InSbTe3 (P21/m) was studied in r2SCAN+rVV10, where its mean atomic volume equals 32.2 Å³/atom.
Na4MnO4 (P-1) was studied in r2SCAN+U, where its E_form equals -1.73 eV per atom.
Within r²SCAN, FeCo2Pd3 (Cmmm) is found to have a compression modulus of 180 GPa.
Within r²SCAN, Mg3ScAlN4 (Pna21) is found to have a calculated density of 2.99 g/cc, a ΔE vs. competing phases of 68 meV atom⁻¹ and an energy of cohesion of 4.84 eV per atom.